## SrAlRuO5 (C2/c)
DFT-r2SCAN results
density: 4.86 g/cm³
cohesive energy: 5.61 eV/atom

## NaB2CN (Pmc21)
DFT-r2SCAN results
density: 2.22 g/cm³
energy above competing phases: -9 meV/atom
cohesive energy: 5.84 eV/atom

## MnCrO$_{4}$ (P2$_{1}$/c)
PBE+U results
density: 4.86 g/cm³
states at Fermi level: 0.07 per eV per atom

## Ag$_{2}$BaSiS$_{4}$ (I$\bar{4}$2m)
DFT-r2SCAN results
density: 4.58 g/cm³
energy above competing phases: -29 meV/atom
cohesive energy: 4.10 eV/atom

## K$_{2}$NaMnH$_{5}$ (I4/mcm)
DFT-r2SCAN results
density: 1.73 g/cm³
cohesive energy: 2.14 eV/atom

## Sc$_{3}$Zr$_{2}$Sb$_{3}$ (P6$_{3}$/mcm)
DFT-PBE results
density: 6.17 g/cm³
energy above competing phases: -31 meV/atom
cohesive energy: 4.93 eV/atom
states at Fermi level: 0.59 per eV per atom

## ZrNi$_{2}$Se (P6$_{3}$/mmc)
DFT-PBE results
density: 7.99 g/cm³
cohesive energy: 5.09 eV/atom
states at Fermi level: 0.10 per eV per atom

## Bi$_{2}$OCl$_{2}$F$_{2}$ (C2/m)
DFT-r2SCAN results
density: 6.44 g/cm³
energy above competing phases: 36 meV/atom
cohesive energy: 3.46 eV/atom

## Lu$_{4}$As$_{2}$Te$_{3}$ (Immm)
DFT-r2SCAN results
density: 8.05 g/cm³
energy above competing phases: 47 meV/atom
cohesive energy: 4.89 eV/atom

## Ti$_{4}$VO$_{5}$ (C2/m)
DFT-r2SCAN results
density: 5.03 g/cm³
states at Fermi level: 0.23 per eV per atom

## Hf$_{3}$Ni$_{4}$Os$_{3}$B$_{2}$ (R3m)
DFT-r2SCAN results
density: 14.08 g/cm³
energy above competing phases: 211 meV/atom
cohesive energy: 6.57 eV/atom
states at Fermi level: 0.70 per eV per atom

## PbGeTeO$_{6}$ (P312)
DFT-r2SCAN results
density: 6.77 g/cm³
cohesive energy: 4.33 eV/atom